DFT results

CCl3F [Pnma, No. 62], at 6 GPa | LDA | direction-averaged hole mass mh (harmonic mean): 2.802 m₀
keatite (silica), uniaxial strain ∥ [001]: -1.5% | r2SCAN (remark: doubtful) | direction-averaged hole mass mh (harmonic mean): 3.556 m₀
alpha-alane, at 20 GPa | r2SCAN | direction-averaged hole mass mh (harmonic mean): 0.743 m₀
Sb3Ga2P2As3 [Cm] | r2SCAN (remark: doubtful: it relaxed to a cell whose proportions differ from the given one's by over 8%) | direction-averaged hole mass mh (harmonic mean): 0.382 m₀
YTaO4 (yttrium tantalate) [Cmc2_1, No. 36], uniaxial strain ∥ [001]: +3% | PBEsol (remark: doubtful) | direction-averaged hole mass mh (harmonic mean): 2.891 m₀
4H-zinc sulphide, [0001], [1-100] shear strain component = +1.8% | PBEsol | direction-averaged hole mass mh (harmonic mean): 0.422 m₀ | strain energy Es: 0.566 meV per atom | tangential stress: 0.527 GPa; vs expt.: unstrained ZnS (phase not stated): hole mass 0.58 m_e
K2PuCl6 [P-3m1, No. 164] | PBEsol (remark: doubtful: the gap is so narrow that the bands may be inverted) | direction-averaged hole mass mh (harmonic mean): 4.526 m₀
Cs2ThBr6 [Fm-3m], on the lattice of Cs2ThI6 | PBEsol (remark: doubtful) | direction-averaged hole mass mh (harmonic mean): 2.224 m₀
C4H9NO4Se [Pc, No. 7], at 4.5 GPa | rVV10 | direction-averaged hole mass mh (harmonic mean): 1.379 m₀
NaHCl2 [Pnnm, No. 58], uniaxial strain ∥ [010]: +1.5% | vdW-DF-cx (remark: doubtful) | direction-averaged hole mass mh (harmonic mean): 1.984 m₀
SiGe [P3m1, No. 156] | PBEsol | direction-averaged hole mass mh (harmonic mean): 0.164 m₀
Mg2SiO4 [C2/m] | LDA | direction-averaged hole mass mh (harmonic mean): 3.362 m₀
H8TiP2F6 [P-3m1, No. 164] | r²SCAN+D3(BJ) (remark: doubtful) | direction-averaged hole mass mh (harmonic mean): 8.932 m₀
Al2Se3 (aluminum selenide) [Pna2_1, No. 33], uniaxial strain ∥ [100]: +0.8% | PBEsol | direction-averaged hole mass mh (harmonic mean): 0.311 m₀ | strain energy Es: 0.374 meV per atom | uniaxial tensile stress (negative in compression): 0.746 GPa
Sc2S3 (scandium(III) sulfide) [Fddd, No. 70], +1.2% biaxial strain parallel to (001) | r2SCAN | direction-averaged hole mass mh (harmonic mean): 0.456 m₀ | strain energy Es: 2.440 meV per atom | average in-plane stress (tensile positive): 1.498 GPa
Na3LaCl6 [R3, No. 146] | PBEsol+SOC (remark: doubtful) | direction-averaged hole mass mh (harmonic mean): 4.819 m₀
Hf4Rh4Sb3As [P-43m, No. 215] | PBEsol | direction-averaged hole mass mh (harmonic mean): 0.355 m₀ | G_Hill: 68.27 GPa | modulus of elasticity (Hill average): 179.3 GPa | C11: 241.4 GPa | C12: 119.4 GPa
Al6NP4As [P3m1, No. 156] | TM | direction-averaged hole mass mh (harmonic mean): 0.362 m₀
KIBr2 [P6_3/mmc, No. 194] | mTASK (remark: doubtful) | direction-averaged hole mass mh (harmonic mean): 2.353 m₀
TeSeO4 [Ima2, No. 46] | PBEsol | direction-averaged hole mass mh (harmonic mean): 1.291 m₀
Kr (krypton) [Fm-3m, No. 225] | LDA+SOC (remark: doubtful) | direction-averaged hole mass mh (harmonic mean): 2.436 m₀
As2O3 [R3m], -2% uniaxial strain along [1-100] | rVV10 (remark: doubtful: it relaxed to a cell whose proportions differ from the given one's by over 8%) | direction-averaged hole mass mh (harmonic mean): 1.105 m₀ | strain energy Es: 2.488 meV per atom | uniaxial tensile stress (negative in compression): -2.190 GPa
C3H3BrN2O3 [P2_1/m, No. 11] | LDA (remark: doubtful) | direction-averaged hole mass mh (harmonic mean): 2.480 m₀
Ga4AlP2As3 [Imm2, No. 44], +2.4% biaxial strain parallel to (010) | vdW-DF3-opt1 | direction-averaged hole mass mh (harmonic mean): 0.114 m₀